First-principles data

K₃TlF₄ (Pm3̄m, cubic) was studied in r2SCAN+D3(BJ)-ATM, where its mean high-frequency relative permittivity equals 2.494, its polarization-averaged long-wavelength refractive index equals 1.579 and its Δn (n_e − n_o) equals 0.000.